Computed values

Q: What does r2SCAN meta-GGA give for the (100) surface of TiCoNiSi6 (I4mm) (5.4 Å film) (remark: doubtful: it includes the strain energy of another functional's geometry)?
A: The E$_{surf}$ is 1.62 J/m².

Task: estimate the PET-MAD-S 1.6 (machine-learned potential) result for a (110)-oriented rutile magnesium fluoride surface (film thickness 9.8 Å).
Answer: E$_{surf}$ 0.80 J/m²

Task: estimate the MACE-MPA-0 (machine-learned potential) result for a (010)-oriented orthorhombic NiPtSi$_2$ surface (No. 26) (film thickness 17.6 Å).
Answer: E$_{surf}$ 1.78 J/m²

Task: estimate the PET-OMAD-S (machine-learned potential) result for a (110)-oriented fcc copper surface (film thickness 3.8 Å).
Answer: E$_{surf}$ 2.01 J/m²
Experimentally, Cu (Fm-3m) has a mean surface energy of 1.72 J/m² (polycrystal).

Task: estimate the DFT (PBEsol) result for the (001) surface of WGe (P213) (5.0 Å film) (remark: doubtful: it includes the strain energy of another functional's geometry).
Answer: E$_{surf}$ 1.73 J/m²

Task: estimate the DFT (PBE) result for a (001)-oriented C49 titanium disilicide surface (film thickness 3.6 Å).
Answer: E$_{surf}$ 1.67 J/m²

Task: estimate the PET-OMat-S (machine-learned potential) result for a (10-10)-oriented trigonal PtCrTe$_2$ surface (No. 164) (film thickness 10.9 Å) (remark: doubtful: the cells may differ in a second way, such as a distortion that only some of them made, so their differences needn't come from the stated change).
Answer: E$_{surf}$ 0.27 J/m²

Task: estimate the PET-OMat-S (machine-learned potential) result for a (100)-oriented monoclinic Co$_5$Fe$_2$ surface (No. 12) (film thickness 8.1 Å).
Answer: E$_{surf}$ 2.36 J/m²

Q: What does SevenNet-l3i5 (machine-learned potential) give for the (11-20) surface of MgIn2N2 (R-3m) (5.0 Å film)?
A: The E$_{surf}$ is 1.05 J/m².

Q: What does DFT (PBEsol) give for a (010)-oriented orthorhombic MoWNbC$_3$ surface (No. 38) (film thickness 4.4 Å) (remark: doubtful: it includes the strain energy of another functional's geometry)?
A: The E$_{surf}$ is 3.50 J/m².

Q: What does rSCAN give for the (010) surface of RbC2N3 (Pbcm) (9.8 Å film) (remark: doubtful: it includes the strain energy of another functional's geometry)?
A: The E$_{surf}$ is 0.12 J/m².

Task: estimate the DFT (PBE) result for a (10-10)-oriented wurtzite zinc oxide surface (No. 186) (film thickness 5.7 Å).
Answer: E$_{surf}$ 0.77 J/m²

Task: estimate the DFT-LDA result for a (11-20)-oriented rhombohedral SnPbSeTe surface (No. 160) (film thickness 4.5 Å) (remark: doubtful: it includes the strain energy of another functional's geometry).
Answer: E$_{surf}$ 0.37 J/m²

Task: estimate the DFT (PBEsol) result for a (11-20)-oriented AlB2-type yttrium diboride surface (No. 191) (film thickness 9.8 Å).
Answer: E$_{surf}$ 2.30 J/m²

Task: estimate the DFT (PBE) result for a (100)-oriented tetragonal Ni$_2$YSi$_2$ surface (No. 139) (film thickness 7.9 Å) (remark: doubtful: it includes the strain energy of another functional's geometry).
Answer: E$_{surf}$ 1.81 J/m²

Task: estimate the DFT (PBE) result for the (10-10) surface of wurtzite GaP (P63mc) (6.7 Å film).
Answer: E$_{surf}$ 0.62 J/m²
As measured, GaP (F-43m) has a surface energy of 2.6 J/m² (single crystal, (100) face, indentation bend fracture).

Q: What does PET-OMat-S+D3(BJ) (machine-learned potential) give for a (001)-oriented monoclinic ordered Zr$_{0.5}$Ti$_{0.5}$O$_2$ surface (No. 13) (film thickness 10.3 Å)?
A: The E$_{surf}$ is 1.24 J/m².

Task: estimate the r2SCAN+D4 result for the (0001) surface of quartz (silica) (No. 154) (film thickness 7.3 Å) (remark: doubtful: it includes the strain energy of another functional's geometry).
Answer: E$_{surf}$ 2.66 J/m²
When SiO2 (quartz, P3121) is measured, the mean surface energy is 0.78 J/m² (powder).

Task: estimate the DFT (PBE) result for the (101) surface of ThCr2Si2-type BaRu2As2 (I4/mmm) (4.0 Å film).
Answer: E$_{surf}$ 1.16 J/m²

Task: estimate the PET-OMat-S (machine-learned potential) result for a (11-20)-oriented trigonal GaIn$_2$N$_3$ surface (No. 156) (film thickness 3.4 Å).
Answer: E$_{surf}$ 1.01 J/m²

Task: estimate the PET-OMat-S (machine-learned potential) result for a (010)-oriented orthorhombic AlTiAs surface (No. 43) (film thickness 4.4 Å).
Answer: E$_{surf}$ 1.26 J/m²

Task: estimate the r2SCAN meta-GGA result for a (11-20)-oriented WZ aluminum arsenide surface (film thickness 6.1 Å) (remark: doubtful: it includes the strain energy of another functional's geometry).
Answer: E$_{surf}$ 0.83 J/m²

Q: What does DFT (PBE) give for the (0001) surface of Sc2O3 (P-3m1) (11.1 Å film) (remark: doubtful: it includes the strain energy of another functional's geometry)?
A: The E$_{surf}$ is 0.35 J/m².

Q: What does r2SCAN+D3(BJ) give for the (001) surface of CaBi2 (Cmcm) (6.8 Å film) (remark: doubtful: it includes the strain energy of another functional's geometry)?
A: The E$_{surf}$ is 0.80 J/m².

Q: What does DFT (PBEsol) give for a (100)-oriented monoclinic Zr$_2$HfN$_3$ surface (No. 12) (film thickness 20.6 Å) (remark: doubtful: it includes the strain energy of another functional's geometry)?
A: The E$_{surf}$ is 1.74 J/m².

Q: What does SevenNet-l3i5 (machine-learned potential) give for a (0001)-oriented trigonal MnV$_2$ surface (No. 164) (film thickness 5.2 Å)?
A: The E$_{surf}$ is 3.10 J/m².

Q: What does PET-OMAD-S (machine-learned potential) give for a (101)-oriented ThCr2Si2-type Rh$_2$BaAs$_2$ surface (No. 139) (film thickness 7.7 Å)?
A: The E$_{surf}$ is 0.90 J/m².

Task: estimate the PET-OMat-S (machine-learned potential) result for the (100) surface of WCoSi (Pnma) (6.0 Å film).
Answer: E$_{surf}$ 3.13 J/m²

Q: What does r2SCAN meta-GGA give for a (11-20)-oriented hexagonal WHfN$_2$ surface (No. 187) (film thickness 4.4 Å) (remark: doubtful: it includes the strain energy of another functional's geometry)?
A: The E$_{surf}$ is 2.79 J/m².

Task: estimate the WC result for the (001) surface of rutile MnF2 (P42/mnm) (9.9 Å film) (remark: not the ground state; doubtful: it includes the strain energy of another functional's geometry).
Answer: E$_{surf}$ 0.52 J/m²

Task: estimate the DFT (PBEsol) result for a (11-20)-oriented trigonal TaBaSbO$_6$ surface (No. 149) (film thickness 5.4 Å).
Answer: E$_{surf}$ 0.85 J/m²

Q: What does DFT-LDA give for a (10-10)-oriented trigonal Ni$_2$CoSi$_6$ surface (No. 164) (film thickness 13.2 Å) (remark: doubtful: it includes the strain energy of another functional's geometry)?
A: The E$_{surf}$ is 1.96 J/m².